Simulation summary

When FrU(PO4)2 in P-3m1 is calculated with r2SCAN+U, the electron DOS effective mass is 6.7 m0, the effective conduction band density of states (300 K) is 4.3e+20 cm⁻³, the CB1–CB2 separation within the CBM spin channel is 0.08 eV, the exchange splitting between the conduction band minima of the two spin channels is 0.26 eV, the valence-band density-of-states effective mass is 25 m0 and the effective density of states for holes at T = 300 K is 3.2e+21 cm⁻³.